Crystal; Method; Remark; Log10 of the desorption rate constant in s⁻¹ (200 °C); Log10 of the desorption rate constant in s⁻¹ (300 °C); Log10 of the desorption rate constant in s⁻¹ (400 °C)
surface-bound Al(CH3CH(CH2)CH3)Cl2 on NiAl (100), Al-terminated; detailed balance with unit sticking on rev-vdW-DF2; this method missed its lab check on binding energies; -10.0; -5.2; -1.8